Calculated properties

At the r2SCAN ΔSCF on r2SCAN+rVV10 geometries level, a Hf atom (bonded to 4 O, and to 2 O of the surface) of intact adsorbed Hf(OiPr)4 on hydroxylated monoclinic HfO2(-111), with 2.3 terminal OH and 2.3 bridging OH per nm² (coverage 0.57 per nm²) (remark: not checked against measurements; less sure for a transition metal in a compound) shows a core-level Hf 4f7/2 binding-energy shift (relative to Hf bonded to 4 O in gaseous Hf(OiPr)4) of -0.11 eV, an initial-state part of the Hf 4f7/2 shift (relative to Hf bonded to 4 O in gaseous Hf(OiPr)4) of 0.93 eV and a final-state (screening) part of the Hf 4f7/2 shift (relative to Hf bonded to 4 O in gaseous Hf(OiPr)4) of -1.04 eV.